When the band of the antisymmetric Si-H stretch of SiH2 bonded to Cl and Ge (one mode per cell) at the reacting site after the step SiH2Cl2(g) → SiH2Cl* + Cl* (at the two atoms of one dimer (bare Si and bare Ge)) on otherwise H-terminated Si(001)-2×1 (2.4 nm² cell) is calculated with DFT (PBEsol) (remark: the product may have lower forms), the mean length of the stretching bonds is 1.498 Å.